Simulation summary

* Zr2FePdBi2 (space group I-42d): HSE06 calculated band-gap energy 1.04 eV
* AgZn5Ga4 (space group R-3m, rhombohedral): r2SCAN calculated band-gap energy 0.00 eV
* HgPdBr6 (space group C2/m): HSE06 calculated band-gap energy 1.13 eV
* Rb2WF7 (space group Pmn21): HSE06 calculated band-gap energy 2.05 eV
* InGeTe3 (space group R-3): GW (G0W0@r2SCAN) calculated band-gap energy 1.23 eV
* Ac2MgSnO6 (space group P21/c, monoclinic): HSE06 calculated band-gap energy 5.38 eV
* Na6RuF12 (space group P-1, triclinic): HSE06 calculated band-gap energy 2.39 eV
* C6H4N2O2S3 (space group P21/c): r2SCAN+rVV10 calculated band-gap energy 3.34 eV